oxygen vacancy near the HfSiO₄/Si(001) interface, 0.4 Å into the amorphous HfSiO4 from interface 1, the upper (001) face of Si against HfSiO4, total charge +2, reaction: H in the O vacancy + H on a nearby anion → the vacancy + H2 | HISS + transition-state theory with a kT/h prefactor (remark: one path at one site in one model; not checked against measurements) | log10 of the ZPE-corrected reverse rate constant in s⁻¹ at 125 °C: 4.3 | log10 of the ZPE-corrected reverse rate constant in s⁻¹ at 400 °C: 8.1
In-Ga-O in the amorphous phase (In:Ga at. ratio 1:2), O atom (bonded to 4 Ga; to 3 Ga without the defect; 3.19 Å from the defect) at an O vacancy holding one H (charge -1; as H on metal; the missing O was bonded to 2 Ga; nearest metals Ga at 1.4 Å, Ga at 1.7 Å, Ga at 2.6 Å, In at 2.9 Å and In at 3.5 Å) | r2SCAN (remark: such values missed their lab check; a learned potential made the glass; metals trap two of the electrons, and in HSE06 such forms are almost never as stable as charge +1) | ¹⁷O quadrupolar coupling constant C_Q: -3.84 MHz | EFG tensor asymmetry: 0.28
α-quartz SiO2(0001) with 9.7 F per nm², O atom (bonded to H and C, and to Si of the surface; donating an H bond to F) of intact adsorbed MeOH, coverage 0.70 per nm² | r2SCAN+rVV10 | internuclear distance of the oxygen-hydrogen bond: 0.97 angstrom | internuclear distance of the oxygen-carbon bond: 1.44 angstrom | adsorbate–surface O–Si bond length: 2.11 angstrom | r(H···F) as hydrogen-bond donor: 1.98 angstrom | height z (z = 0 at the top heavy atom of the adsorbate-free surface): 0.5 angstrom
Gd-substituted wurtzite GaN (33.3% cation-site substitution), (0001) film at +3% biaxial strain, one quasi-random Ga32Gd16N48 cell, lowest unconstrained path found for polarization reversal in 48 formula units | r2SCAN+rVV10 (remark: 4f levels left out) | average volume per cation in the transition-state structure: 27.97 Å3 | c/a (TS): 1.498 | theoretical band gap (at the transition state): 1.63 eV
ZrSiO4 (I41/amd), vacancy of O next to interstitial H, charge -1 | r2SCAN (remark: the vacancy's electrons may be shared out unevenly) | Si Bader charge (one atom, 1.7 Å from the defect center): 1.98 e | Zr Bader charge (one atom, 1.8 Å from the defect center): 2.47 e | Zr Bader charge (one atom, 2.1 Å from the defect center): 2.65 e | O Bader charge (one atom, 2.3 Å from the defect center): -1.49 e | O Bader charge (one atom, 2.4 Å from the defect center): -1.48 e | O Bader charge (one atom, 2.6 Å from the defect center): -1.48 e
Ta4N5 (I4/m), dissolved Mg, rich limits set by the pure elements or spontaneous vacancies, ignoring other compounds | optB86b-vdW on r2SCAN geometries (remark: not checked against measurements; this route is in doubt) | equilibrium activation energy for diffusion by the interstitial mechanism, relative to its most stable site (Ta-rich limit): 4.69 eV | equilibrium activation energy for diffusion by the interstitial mechanism, relative to its most stable site (N-rich limit): 6.43 eV
Al₄Sb₃As (P4̄3m), C in an interstitial position, an ordered alloy | r2SCAN+rVV10 with HSE06 band edges (remark: a lower state may be missing; spin-orbit coupling matters here, and is left out) | trap level Et − Ev (+1/0): 0.38 eV | donor ionization energy (+1/0): 1.04 eV
monoclinic ZrO2 (P21/c), Os on Zr's site, charge -3, spin 1/2, about C1 symmetry, nucleus: Os with 4 O at 1.97 to 2.09 Å and 1 Zr at 2.64 Å, part of the defect and with the most spin | PBEsol on HSE06 geometries (remark: this charge is never the stable one) | site spin magnetisation (Voronoi-cell integration): 0.820 electrons
Sn on Ga's site near the interface of amorphous Al2O3 on β-Ga2O3(-201), 0.5 Å into the β-Ga2O3 from interface 1 | HISS (remark: one site in one model; shallow levels aren't counted) | most stable charge state q with Fermi level at the valence-band maximum of β-Ga₂O₃: 1 e | favored defect charge state with the Fermi level at EC of β-Ga₂O₃: -1 e
the reaction Hf(NH3)F* → Hf(NH3)* + F* on Hf/N-terminated HfN(100) | RPBE//rev-vdW-DF2 | reaction barrier measured from the adsorbed reactant: 1.02 eV
ZnO(101̄0) (wurtzite), hydroxylated, with 3.0 terminal OH/nm², 3.0 bridging OH/nm² and 3.0 H₂O/nm², adsorbed product of the step O-H* + AlMe3 → O-AlMe2* + CH4, coverage 0.75 per nm² | r2SCAN on r2SCAN+rVV10 geometries (remark: the product may have lower forms) | ΔE_vac relative to the adsorbate-free surface: 0.38 eV
the gas-phase oxygen transfer RhH(PF3)3 + N2O → RhH(O)(PF3)3 + N2 | PW6B95-D3(BJ)//ωB97X-D3(BJ) (remark: the same calculation in ωB97M-V missed its lab check on activation energies; a far lower saddle may exist) | enthalpy of the transition state at 298 K relative to the separated reactants for step 2 of 2 on the triplet pathway: 178.5 kJ/mol
amorphous In-Ga-Zn-O (In:Ga:Zn = 3:2:1), O atom (bonded to 1 In, 1 Ga and 1 Zn; 3.26 Å from the defect) at an O vacancy holding one H (charge +1; as H on metal; the missing O was bonded to 1 In, 1 Ga and 1 Zn; nearest metals Ga at 1.8 Å, Zn at 1.9 Å, In at 2.3 Å, Ga at 3.2 Å and Ga at 3.5 Å) | r2SCAN (remark: not checked against measurements; a learned potential made the glass; without the cell's charged background, about 0.2 eV higher per unit of positive charge; with the core hole its sign may differ) | O 1s binding energy shift in the initial-state approximation, relative to the O mean in the pristine film: 0.43 eV | initial-state O 1s core-level shift (CLS) from the same atom's binding energy in the pristine structure: 0.04 eV
clean a-HfO₂ slab, C atom (in C2H5S; bonded to 2 H, C and S) of reacted EtSH (split into C2H5S (on Hf) and H (on O)), coverage 0.84 per nm² | HSE06 ΔSCF on r2SCAN+rVV10 geometries (remark: its lab check passed, but had no case like this; one small patch, and a learned potential made the glass; other products may be lower) | binding energy Eb of the carbon 1s level with respect to the vacuum level of the surface without adsorbates (calibrated to one measured line): 289.86 eV
otherwise clean Si(001)-2×1, reaction SiHCl2* → SiCl2* + H* (decomposition of an adsorbed fragment; the group's H moves to a surface Si atom that is three or more bonds from its site, and its Si atom bonds to a surface Si atom that is bonded to its site) at neighbouring atoms of two dimers in one row (Si-SiHCl2 and Si-H), 2.36 nm² cell | transition-state theory on RPBE//r2SCAN+rVV10 (remark: r2SCAN+rVV10 missed its lab check on barriers; a lower path may exist; the reference surface isn't in its lowest form; the reference surface relaxed to a lower form) | log₁₀ of the first-order rate constant for barrier crossing at 400 °C, in s⁻¹: 7.0 | log₁₀ of the first-order rate constant for barrier crossing at 600 °C, in s⁻¹: 8.4 | log₁₀ of the first-order rate constant for barrier crossing at 800 °C, in s⁻¹: 9.3 | log₁₀ of the first-order rate constant for barrier crossing at 1000 °C, in s⁻¹: 9.9
germanium (100) surface in the 2×1 reconstruction with one hydrogen atom at each end of every dimer, etch step (*Ge)GeI3 → *GeI + GeI2(g) (GeI2 leaving; once the site has reacted with 2 HI), 1.28 nm² cell | HSE06-D3(BJ)//r2SCAN+rVV10 (remark: not checked against measurements; may include the relief of strain in an etched pit) | ΔEr with products still adsorbed: 0.32 eV
MeCpH on Ir(100), MeCpH: 1-methylcyclopentadiene | rev-vdW-DF2 | closest C(ads)–Ir(surf) contact: 2.14 angstrom | longest C-C bond length in the adsorbate: 1.53 angstrom
Si–O bond cleavage in the low-k organosilicate cluster model Si(CH₃)₂(OH)–OSiH₃ by F⁻ with NH₄⁺ in aqueous solution, 3 further explicit waters, etchant at 1 mol/L, its parts already together, associative path | ωB97M-V/SMD//B3LYP-D4 (remark: this method missed its lab check; the change with temperature is unreliable) | maximum Gibbs energy rise from the reactants or any minimum to a later transition state at 80 °C: 84.5 kJ/mol | decadic logarithm of the Eyring–Polanyi rate per bond in s⁻¹ at 80 °C with the pre-formed etchant complex at 1 mol dm⁻³: 0.4
the aqueous cleavage of the Si-O bond of SiF3-OAl(OH)2(H2O) (a cluster model of a silicate of Al) by acid hydrolysis with H3O⁺, 3 further explicit waters, etchant at 1 mol/L, associative path | LC-ωPBE-D3(BJ)/SMD//B3LYP-D4 (remark: this method missed its lab check; includes the metal's uptake of water; the metal may hold too few waters; forms with a further bridge, which can be much lower, were left out) | G_rel of the reactant complex (RC) at 25 °C, with the infinitely separated reactants set to zero: -22.3 kJ/mol | G_rel of the Si–O bond-forming, H-transfer transition state TS1 (25 °C, zero at separated reactants): -6.3 kJ/mol | relative free energy ΔG of the adduct IM1 at 25 °C (separated reactants taken as zero): -19.8 kJ/mol | TS2 free energy vs. free reactants (2 H transfers, 25 °C): 8.3 kJ/mol | relative Gibbs energy of the adduct INT2 (25 °C, separated reactants as zero): -8.3 kJ/mol | TS3 free energy vs. free reactants (H transfer with Si-O bond rupture, 25 °C): 21.2 kJ/mol
amorphous In-Ga-Zn-O (In:Ga:Zn = 2:1:1), O atom (bonded to 2 In and 1 Zn; 2.60 Å from the defect) at an O vacancy holding one H (charge -1; as H on metal; the missing O was bonded to 2 In and 1 Ga; nearest metals In at 2.0 Å, In at 2.1 Å, Ga at 2.1 Å, Zn at 2.7 Å and Zn at 3.2 Å) | r2SCAN (remark: not checked against measurements; a learned potential made the glass; it may ionize in a larger cell; metals trap two of the electrons, and in HSE06 such forms are almost never as stable as charge +1; without the cell's charged background, about 0.2 eV higher per unit of positive charge; with the core hole its sign may differ) | O 1s binding energy shift in the initial-state approximation, relative to the O mean in the pristine film: -0.25 eV | initial-state O 1s core-level shift (CLS) from the same atom's binding energy in the pristine structure: -0.09 eV
the gas-phase dissociative ionization e⁻ + ZrH(iPr)3 → Zr(iPr)3 + H⁺ + 2 e⁻ | ωB97M-V//ωB97X-D3(BJ) (remark: not checked against measurements) | thermodynamic threshold energy at 0 K: 16.76 eV
wurtzite gallium(III) nitride, complex formed by Fe at the Ga position and Be at the Ga position, charge 0, spin 3, about C1 symmetry, nucleus: Be with 3 N at 1.71 to 1.72 Å, part of the defect, 3.16 Å from the atom with the most spin | HSE06 (remark: a state with opposed spins is lower; not HSE06's ground state) | principal ⁹Be hyperfine coupling smallest in magnitude: 0.02 MHz | intermediate-magnitude principal ⁹Be hyperfine value: -0.23 MHz | largest in absolute value of the three ⁹Be principal hyperfine couplings: -0.85 MHz
In-Zn-O in the amorphous phase (In:Zn at. ratio 2:1), Zn atom (neighbours O at 2.05, 2.10, 2.10 and 2.23 Å; H at 1.70 Å; nearest metal Zn at 2.80 Å; 1.7 Å from the defect) at an O vacancy holding one H (charge -1; as H on metal; the missing O was bonded to 2 In and 1 Zn; nearest metals In at 1.4 Å, In at 2.0 Å, Zn at 3.1 Å, Zn at 3.2 Å and In at 3.7 Å) | r2SCAN (remark: such values missed their lab check; a learned potential made the glass; metals trap two of the electrons, and in HSE06 such forms are almost never as stable as charge +1; includes a lasting rearrangement of the glass; the sign means little, as η is near 1) | C_Q(⁶⁷Zn): 9.3 MHz | EFG tensor asymmetry: 0.99
cobalt monosilicide (CoSi) (P2₁3), B20 structure, in shear on (001) along [110], other stresses relaxed | r2SCAN | minimum optical phonon frequency at Γ (21% shear strain, imaginary shown as negative): 3.94 THz